{"formula": "LiGaCl4", "sg": "I-4", "xc": "r²SCAN+rVV10", "nearest neighbours (Ga–Cl) [Å]": 2.19, "nearest neighbours (Li–Cl) [Å]": 2.36}
{"formula": "YPt2", "sg": "Fd-3m", "xc": "r²SCAN", "nearest neighbours (Pt–Pt) [Å]": 2.70, "nearest neighbours (Y–Pt) [Å]": 3.17}
{"formula": "Al11InMg17", "sg": "Cm, monoclinic", "xc": "r²SCAN", "nearest neighbours (Al–Al) [Å]": 2.68, "nearest neighbours (In–Al) [Å]": 2.78, "nearest neighbours (Mg–Al) [Å]": 2.86, "nearest neighbours (Mg–Mg) [Å]": 3.00}
{"formula": "Al3AuPt2Zr3", "sg": "P-62m, hexagonal", "xc": "r²SCAN", "nearest neighbours (Pt–Al) [Å]": 2.60, "nearest neighbours (Au–Al) [Å]": 2.65, "nearest neighbours (Zr–Pt) [Å]": 2.87}